Within DD-PBE0 on HSE06 geometries, the Zn_Si-As_Si complex in Si (charge 0, spin 1/2, about Cs symmetry, nucleus: Si with 4 Si at 2.36 to 2.37 Å, 2.36 Å from the atom with the most spin, mean of 2 alike) (remark: the isotropic part lacks core polarization) is found to have a ²⁹Si isotropic hyperfine coupling constant of -7.27 MHz and a b(²⁹Si) (A∥ = a + 2b) of -4.76 MHz.